DFT results

Compound	Symmetry	System	Method	Remark	Result
Ca3SbIBr2	#123	-	SevenNet-0 (machine-learned potential)	without LO-TO splitting	top zone-centre optical mode 198 cm^-1
MoPt<sub>2</sub>Se<sub>4</sub>Te<sub>2</sub>	P-3m1, #164	-	optB88-vdW	doubtful: it includes the strain energy of another functional's geometry	formation energy per atom -0.29 eV/atom
Ba2NaAuO4	P4/mmm	-	CAM-B3LYP	-	computed band gap E<sub>g</sub> 6.04 eV
YAl<sub>2</sub>	P6/mmm, #191	+2% biaxial strain in (0001), no Poisson relaxation	r2SCAN meta-GGA	-	lowest zone-center optical phonon frequency (negative if imaginary) 160.7 cm^-1